{"formula": "CoNiInSb (100)", "sg": "No. 4", "case": "t_film = 14.6 Å", "xc": "HSE", "remark": "doubtful: it includes the strain energy of another functional's geometry", "surface energy [J/m²]": 0.73}
{"formula": "RbO4I (001)", "sg": "No. 88", "case": "t_film = 12.9 Å", "xc": "HSE", "surface energy [J/m²]": 0.13}
{"formula": "Pd2Sn3 (0001)", "sg": "No. 194", "case": "t_film = 19.5 Å", "xc": "HISS", "remark": "doubtful: it includes the strain energy of another functional's geometry", "surface energy [J/m²]": 0.99}
{"formula": "Sc2InS", "sg": "R-3m", "case": "(11-20) surface, 5.3 Å film", "xc": "r²SCAN+D3(BJ)", "surface energy [J/m²]": 1.41}